{"formula": "α-cristobalite SiO2(101) with 4.9 single silanols per nm²", "case": "loss peak (mostly the antisymmetric B-O stretch of OH bonded to B) in the infrared difference spectrum (after less before, reacting groups only, field normal to the surface, 20 cm-1 line width) of the step B-O-H* + HfCl4 → B-O-HfCl3* + HCl (earlier: BCl3 binds at O-H and loses Cl as HCl, then H2O replaces the grafted group's Cl with OH, releasing HCl (twice)), 1.6 nm² cell", "xc": "r2SCAN+rVV10", "remark": "not checked against measurements; the product may have lower forms", "equivalent single-line IR intensity of the bleach (peak-height basis, per cell) [km/mol]": 9.9}